Computed values

PET-OMAD-S (machine-learned potential) run on tetragonal Na8IrPtO8 (P4/m), +3.6% uniaxial strain along [110] finished: volume = 13.5 A^3/atom